CuAl2 (I4/mcm), randomly placed Cu vacancies, 6.2 per 100 lattice sites, or 19% of the Cu sites by PBEsol → shortest distance from Cu to the nearest Cu 2.38 Å, shortest distance from Cu to the nearest Al 2.45 Å, shortest distance from Al to the nearest Al 2.67 Å
Al1 Cu1 (C2/m), random vacancies on the Cu sublattice, 3.0 per 100 lattice sites, or 6% of the Cu sites by PBEsol → shortest distance from Cu to the nearest Cu 2.50 Å, shortest distance from Cu to the nearest Al 2.35 Å, shortest distance from Al to the nearest Al 2.72 Å